Simulation summary

| formula | symmetry | case | functional | remark | result |
|---|---|---|---|---|---|
| adlayer of EtCp on Al-terminated Ni2Al3(10-11) | - | surface cell area 1.21 nm² | optB88-vdW//rev-vdW-DF2 | not checked against measurements | mean formation energy per adsorbate (0.8 per nm², against CH4(g) and H2(g)) 5.18 eV; mean formation energy per adsorbate (1.7 per nm², against CH4(g) and H2(g)) 5.29 eV; mean formation energy per adsorbate (2.5 per nm², against CH4(g) and H2(g)) 5.42 eV; mean formation energy per adsorbate (3.3 per nm², against CH4(g) and H2(g)) 5.74 eV; mean formation energy per adsorbate (4.1 per nm², against CH4(g) and H2(g)) 6.00 eV |
| In-Ga-Zn oxide (amorphous, 5:1:3 metal atomic ratio) | - | O atom (bonded to 1 In, 1 Ga and 2 Zn; 2.49 Å from the defect) at an O vacancy (charge 0; the missing O was bonded to 1 In, 1 Ga and 1 Zn; nearest metals Ga at 1.4 Å, Zn at 1.6 Å, In at 2.1 Å, Zn at 3.3 Å and Zn at 3.4 Å) | HSE06 on r²SCAN geometries | such values missed their lab check; a learned potential made the glass | quadrupole coupling C_Q of ¹⁷O -2.38 MHz |
| ordered Hf0.5Zr0.5O2 | Pc, no. 7 | nearest-neighbor W_Hf–C_O pair, polar orthorhombic phase, Hf and Zr in alternate (001) planes, charge -1, spin 1/2, on the O site with 1 Hf and 2 Zr at a mean 2.11 Å, about C1 symmetry, nucleus: Zr with 6 O at 2.05 to 2.25 Å and 1 C at 2.22 Å, 3.17 Å from the atom with the most spin | DD-PBE0 on HSE06 geometries | hardly checked against measurements for such a metal; the isotropic part lacks core polarization | axial ⁹¹Zr hyperfine coupling b (A∥ = a + 2b) 1.10 MHz |
| TiN(111)/orthorhombic Hf0.5Zr0.5O2/TiN(111) stack with 5.6 additional O atoms per nm² | - | Ti atom (bonded to 2 N at 2.07 to 2.08 Å, 3 O at 2.11 to 2.58 Å and 1 Cl at 2.35 Å; bonded to the added Cl; in the electrode's outer plane that the polarization points towards) at Cl on N's site (0.9 Å into the electrode from the electrode's outer plane that the polarization points towards) in a stack | PBEsol ΔSCF on r²SCAN geometries | atoms' shifts narrowly missed their lab check; one small model of the interface; the oxide has a head-to-head domain wall | core-level Ti 2p3/2 binding energy (from the Fermi level, calibrated to one measured line) 454.86 eV; core-level Ti 2p binding-energy shift (relative to the mean line inside the electrode without the defect) -0.74 eV; initial-state part of the Ti 2p shift (relative to the mean line inside the electrode without the defect) -0.55 eV; final-state (screening) part of the Ti 2p shift (relative to the mean line inside the electrode without the defect) -0.19 eV |
| transition state of the gas-phase ligand exchange Ni(acac)2 + SiCl4 → Ni(acac)Cl + SiCl3OC(CH3)(CHC(CH3)(O)) | - | triplet path, step 1 of 2; acac: acetylacetonate | ωB97X-D3(BJ) | - | Ni-O distance (bond that the reaction breaks) 1.96 Å; Ni-O Mayer bond order (bond that the reaction breaks) 0.81; Si-Cl distance (bond that the reaction breaks) 2.08 Å; Si-Cl Mayer bond order (bond that the reaction breaks) 1.05; Ni-Cl distance (bond that the reaction forms) 2.47 Å; Ni-Cl Mayer bond order (bond that the reaction forms) 0.32 |
| amorphous GaZnO_x (Ga/Zn = 1/5) | - | O atom (neighbours Ga at 1.90 Å (which has 4 O), Ga at 2.02 Å (5 O), Zn at 2.06 Å (4 O), Zn at 2.12 Å (4 O); 3.36 Å from the defect) at an O vacancy (charge +2; the missing O was bonded to 1 Ga and 2 Zn; nearest metals Zn at 1.8 Å, Zn at 1.8 Å, Ga at 2.9 Å, Zn at 3.1 Å and Zn at 3.5 Å), 1 eV line broadening, absolute energy scale set by the measured peak of ZnO | LAK with a full core hole on r²SCAN geometries | such values missed their lab check; a learned potential made the glass | onset of the O K-edge absorption (where the cross-section reaches 0.25 Mb) 532.06 eV; centroid of the O K-edge absorption (over 528 to 548 eV) 538.54 eV; peak energy of the O K-edge absorption (1st of 3 peaks) 533.8 eV; peak energy of the O K-edge absorption (2nd of 3 peaks) 536.9 eV; peak energy of the O K-edge absorption (3rd of 3 peaks) 539.4 eV |
| GaSb | F-43m, no. 216 | under equibiaxial tensile strain in the (111) plane, relaxed along the normal | r2SCAN | - | mean in-plane true stress (at 0.8% biaxial strain) 0.96 GPa; mean in-plane true stress (at 2% biaxial strain) 2.26 GPa; mean in-plane true stress (at 4% biaxial strain) 4.15 GPa; mean in-plane true stress (at 6% biaxial strain) 5.64 GPa; mean in-plane true stress (at 8% biaxial strain) 6.80 GPa; mean in-plane true stress (at 10% biaxial strain) 7.72 GPa |
| single Ta atom on unsupported 1H-phase MoTe2 monolayer with one substitutional O at an upper-face Te site | - | as adsorbed, incident from above, supercell with 63 atoms in the sheet | HSE06+rVV10 on r²SCAN+rVV10 geometries | - | highest filled level relative to the vacuum (on the atom's side) -5.05 eV; lowest empty level relative to the vacuum (on the atom's side) -4.34 eV |
| clean Co(0001) surface | - | Cl atom (bonded to Ti, and to 2 Co of the surface; one of 2 alike) of intact adsorbed TiCl4, at a coverage of 1.19/nm² | r²SCAN ΔSCF on r²SCAN+rVV10 geometries | its lab check passed, but had no case like this | core-level Cl 2p3/2 binding energy (from the Fermi level, calibrated to one measured line) 198.94 eV |
| Ti3SiC2 | P6_3/mmc, no. 194 | O trapped at a vacancy of Si, relative to the defect-free crystal, O adjacent to 3 Ti, H2O as O source and H2 as by-product, pure Si as reservoir for the removed Si | r²SCAN+rVV10 on rescaled r²SCAN geometries | not checked against measurements | solution energy (without zero-point energy) 0.49 eV; solution energy (with zero-point energy from r2SCAN) 0.26 eV |
| V_In centre in the near-interface region of Al2O3 on cation-terminated In0.5Ga0.5As(001) | - | in In0.5Ga0.5As, 0.3 Å from Al2O3/In0.5Ga0.5As interface 2, lower cation-terminated In0.5Ga0.5As(001) face, site coordinated by 2 As and 3 O | HSE06 | one site in one model; one charge is only metastable; the defect moves or rebonds away from this site; includes a wider rearrangement of the stack; not converged with the cell's size; this method missed its lab check; includes rebonding | vertical level above valence band of In0.5Ga0.5As (charge +2 to +1) 0.24 eV; relaxation energy after the vertical transition (charge +2 to +1) 0.90 eV; mass-weighted displacement ΔQ between the charge states (+2/+1) 14.0 amu^½ Å |
| dried amorphous SiO2, with strained, exposed Si and 1.4 free OH per nm² | - | reaction O-H* + WF6 → O-WF5* + HF (first ligand exchange), 1.45 nm² cell | HSE06-D3(BJ)//r²SCAN+rVV10 | one patch of a glass that a learned potential made | computed gap of the thin slab with its surface states (before the step) 6.90 eV; highest occupied level of the slab (before the step, relative to vacuum) -8.95 eV; lowest unoccupied level of the slab (before the step, relative to vacuum) -2.05 eV; computed gap of the thin slab with its surface states (at the transition state) 3.99 eV; computed gap of the thin slab with its surface states (after the step, with any gaseous product gone) 4.31 eV; highest occupied level of the slab (after the step, with any gaseous product gone, relative to vacuum) -8.97 eV |
| ordered GeSe0.75S0.25 | P-1, no. 2 | Mn_Ge center, ordered alloy, 2i site, 1 S + 2 Se nearest neighbours at a mean 2.53 Å, under the growth conditions most favourable to the defect, Δμ_Mn = -1.8 eV, Δμ_Ge = 0 eV | r²SCAN+rVV10 with HSE06 band edges | not checked against measurements | formation energy with Fermi level at valence band top (charge 0) 0.88 eV; formation energy with Fermi level in mid gap 0.88 eV |
| bare GaN(10-10) | - | C atom (in C5HF6O2; bonded to 3 F and C; C-F 1.34 to 1.35 Å, C-C 1.56 Å) of reacted hexafluoroacetylacetone (enol) (split into C5HF6O2 (on Ga and N) and H (on N)), coverage 1.01 per nm² | HSE06 ΔSCF on r²SCAN+rVV10 geometries | its lab check passed, but had no case like this; other products may be lower | core-level C 1s binding energy (from the vacuum level of the adsorbate-free surface, calibrated to one measured line) 296.70 eV |
| orthorhombic SrBi2Ta2O9 | Cmc2_1, no. 36 | Pt_Sr center | r²SCAN with HSE06 band edges | spin-orbit coupling matters here, and is left out; less sure for a partly filled d or f shell; the host's gap is unsure | transition level above valence band (+4/+2) 0.83 eV; transition level below conduction band (+4/+2) 2.94 eV; transition level above valence band (+2/0) 1.60 eV; transition level below conduction band (+2/0) 2.17 eV; transition level above valence band (0/-2) 2.84 eV; transition level below conduction band (0/-2) 0.93 eV |
| GeS2 glass | - | reaction Ge-S + HCl → Ge-Cl + H-S of one molecule with one Ge-S bond, one bond selected for low ETS, r = 2.15 Å, CN(attacked Ge) = 3 S, CN(leaving S) = 2 Ge, θ(Ge–S–Ge) = 105° | r²SCAN+rVV10 | this method missed its lab check on reaction energies; a learned potential made the glass; other bonds change too; the molecule splits at another bond first; includes a settling of the glass itself | reaction energy (from the free gas and the empty glass, negative if favourable) -1.24 eV |
| short-circuited V/o-HfO2/V heterostructure (polar Pca2_1 phase, all layers (111)-oriented) | - | monodomain film of 6 cation layers, body-centered cubic vanadium strained to match it, abrupt interfaces, cubic fluorite as the nonpolar reference | r²SCAN+rVV10 | not checked against measurements; an electrode reconstructed | out-of-plane electric field in the film (negative if it opposes the polarization) 1.2 MV/cm |
| gaseous CoCp(vtms) | - | name: (cyclopentadienyl)(vinyltrimethylsilane)cobalt | ωB97M-V//ωB97X-D3(BJ) | - | ground-state spin multiplicity 3 |
| adsorbate-free Ge(001)-(2×1) | - | reaction PH2C(CH3)3(g) → PHC(CH3)3* + H* (dissociative adsorption) at the two atoms of one dimer (bare Ge and bare Ge), 2.56 nm² surface cell | transition-state theory on HSE06-D3(BJ)//r²SCAN+rVV10 | r2SCAN+rVV10 missed its lab check on barriers | log10 of the rate constant of crossing the barrier in s⁻¹ (from the adsorbed state, 300 °C) 4.8; log10 of the rate constant of crossing the barrier in s⁻¹ (from the adsorbed state, 400 °C) 6.0; log10 of the rate constant of crossing the barrier in s⁻¹ (from the adsorbed state, 500 °C) 6.9 |
| Ga2O3 in the amorphous phase | - | Ga atom (bonded to 4 O at 1.84 to 1.96 Å), non-defective cell, melt-quench realization 5 | r²SCAN with semicore states | such values missed their lab check; a learned potential made the glass | quadrupole coupling C_Q of ⁷¹Ga 18.2 MHz |
| amorphous Si3N4 with 4.3 NH2 and 4.3 NH per nm² | - | etch step (*N)3Si(NH2) + HCl(g) → (*N)2SiCl(NH2) + *NH (HCl breaking the Si-N back bond), initial Si site coordination: 4 N at 1.73/1.73/1.79/1.79 Å, A_cell = 1.16 nm² | r²SCAN+rVV10 | this method missed its lab check on barriers; a higher saddle may lie on the way; its edge-sharing tetrahedra may be unusually reactive; one patch of a glass that a learned potential made; one site of one small amorphous model; the saddle covers only a later part of the step; the surface is metastable, as it has a lower form | activation barrier (from the adsorbed state) 1.69 eV; transition-state energy (relative to the separated reactants) 0.35 eV |
| amorphous InGaZnO4 with a low mass density of 5.53 g cm⁻³ | - | O atom (bonded to 2 In and 2 Zn; 3.34 Å from the defect) at an O vacancy with one H 4.3 Å away (charge +1; as H on metal; the missing O was bonded to 3 Ga and 1 Zn; the metals nearest to the vacant site are Ga at 2.1 Å, Zn at 2.2 Å, Ga at 2.4 Å, Ga at 2.5 Å and Ga at 3.1 Å) | HSE06 on r²SCAN geometries | such values missed their lab check; a learned potential made the glass; the structure isn't a minimum in HSE06 | quadrupole coupling C_Q of ¹⁷O 2.61 MHz |
| individual Ca atom on a free-standing 1H-WS2 membrane with a hole of one W atom and the six S atoms bonded to it | - | - | r²SCAN+rVV10 | this method missed its lab check; the empty opening is metastable | binding energy (at its deepest site, against the free atom, positive if bound) 5.70 eV; energy relative to the free atom (at the transition state for passing through) -5.02 eV; energy relative to bulk Ca (at its deepest site) -3.46 eV; energy relative to bulk Ca (at the transition state for passing through) -2.79 eV; energy relative to an adatom on the pristine sheet (at its deepest site) -4.48 eV; energy relative to an adatom on the pristine sheet (at the transition state for passing through) -3.81 eV |
| 4-atom In cluster on TiN(111) terminated by a complete NH layer at the positions of the next N layer | - | unreacted adsorbed state | RPBE | the same calculation in r2SCAN+rVV10 missed its lab check; an idealized termination | energy of the heaped or upright form less the flat-lying form -0.44 eV |
| Cl adatom (on Se face) on free-standing Janus 2H-MoSSe monolayer | - | - | rev-vdW-DF2 | - | most stable charge with Fermi level in mid gap -1 e |
| AlN (0001) face bearing H2O on one in four first-layer Al atoms and OH on all the others, once it has adsorbed 8.0 HCl/nm² | - | 1.00 nm² surface cell | HSE06//r²SCAN+rVV10 | a rebuilt layer, which a real surface needn't reach; the polar slab has an unscreened field; the starting surface has a lower form | highest occupied level of the slab's upper half (relative to vacuum) -8.00 eV |
| O out-diffusion at the Ir(100) surface | - | 1.7 O atoms/nm², from the lowest-energy site at a depth of 2.15–4.3 Å to the lowest-energy site within 2.15 Å below the surface | BEEF-vdW on rescaled rev-vdW-DF2 geometries | not checked against measurements; the real surface reconstructs, unlike this one; the saddle leads to a state with a displaced host atom; not the effective barrier, as the route passes a lower minimum that would trap the atom | energy of the saddle point relative to the starting site (without zero-point energy) 0.83 eV |
| 3C-SiC | - | Au_Si center, 3C polytype, charge 0, spin 3/2, about Td symmetry, nucleus: Au with 4 C at 2.12 to 2.13 Å, part of the defect and with the most spin | r²SCAN on HSE06 geometries | - | net spin on the atom (in its Voronoi cell) 0.570 electrons |
| gas-phase dissociative ionization e⁻ + Y(NMe2)2(OH) → Y(NMe2)2⁺ + OH + 2 e⁻ | - | - | PBE0-D3(BJ)//ωB97X-D3(BJ) | not checked against measurements | thermochemical threshold energy at 0 K 10.34 eV |
| CH3CH2OH(ads) → CH3CH2O(ads) + H(ads) on Ru(0001) with 1.3 nm⁻² of preadsorbed 2,3-dimethylbutadiene | - | 1.59 nm² cell, dmbd: 2,3-dimethylbutadiene | r²SCAN+rVV10//rev-vdW-DF2 | the same calculation in rev-vdW-DF2 missed its lab check on clean surfaces' barriers; any barrier to entering the layer is left out | energy of the transition state relative to the gas-phase reactant -0.18 eV |
| clean surface of amorphous HfO2 | - | etch step F2(g) → 2 F (together on 1 Hf), with the surface's Hf-O and O-O formed, and O-Hf parted (F2 breaking its F-F bond), 1.19 nm² surface cell | HSE06-D3(BJ)//r²SCAN+rVV10 | not checked against measurements; one patch of a glass that a learned potential made; other bonds change too | reaction energy (from the separated reactants to the product) -3.70 eV |
| N2H4 adsorbed on fluorinated bixbyite In2O3(111), with 3.4 bridging F per nm² | - | coverage 0.56 per nm², intact | r²SCAN+rVV10 | - | deformation energy of the surface 0.31 eV; deformation energy of the adsorbate 0.13 eV; interaction energy of the deformed adsorbate and surface -2.17 eV; nonlocal dispersion term of the adsorption energy -0.25 eV; zero-point energy change on adsorption 0.10 eV; highest harmonic wavenumber of the adsorbate 3523 cm-1 |